monoclinic hafnium dioxide, O-site C complexed with Hf-site Si, charge +1, spin 1/2, on the O site with 4 Hf at a mean 2.20 Å, about C1 symmetry, nucleus: Hf with 7 O at 2.01 to 2.37 Å, 3.37 Å from the atom with the most spin | PBEsol on HSE06 geometries (remark: this charge is never the stable one; the isotropic part lacks core polarization) | isotropic hyperfine coupling constant of ¹⁷⁷Hf 11.7 MHz | axial hyperfine constant b of hafnium-177 with A∥ = a + 2b 1.79 MHz